Computed values

formula & space group & method & calculated band gap E_g [eV] \\
\hline
La3Fe2N6 & I4/mmm & hybrid DFT (HSE06) & 0.0 \\
BaZn2(PO4)2 & P21/c & hybrid DFT (HSE06) & 6.1 \\